Calculated properties

According to HSE06-D3(BJ)//r2SCAN+rVV10, 1-octanethiol adsorbed on a-Si3N4 with 4.3 NH2/nm² and 4.3 NH/nm² (simulation cell cross-section 2.33 nm²) (remark: not checked against measurements; one patch of a glass that a learned potential made; the slab has a lower form) has a molecular adsorption energy (negative if bound) of -1.20 eV. According to rev-vdW-DF2//r2SCAN+rVV10, PCl3 adsorbed on dried a-SiO2 with strained, exposed Si sites and 1.4 free OH/nm² (simulation cell cross-section 1.45 nm²) (remark: not checked against measurements; one patch of a glass that a learned potential made; the slab has a lower form) has a molecular adsorption energy (negative if bound) of -0.53 eV.